First-principles data

We ran HSE06@PBE on orthorhombic antimony(III) telluride (space group Pnma) and found that its calculated minimum direct energy gap is 0.778 eV.
We ran r²SCAN+rVV10 on a sheet of FeI2 (space group P-3m1) (3 layers) (remark: not the ground state) and found that its net magnetic moment μ is 1.33 μB per atom.